Compound; Symmetry; Theory; Remark; Result
B2PN; I-42d; vdW-DF2; doubtful; electron effective mass 0.43 m_e
Ba2CaMg6Sb6; P-31m, No. 162; DFT (r2SCAN); -; electron effective mass 0.33 m_e
AgScMnCl6; P312; r2SCAN+rVV10; -; magnetic moment 0.56 μB/atom
AgAlO2; I-42d, No. 122; DFT (r2SCAN); -; calculated smallest direct gap 1.391 eV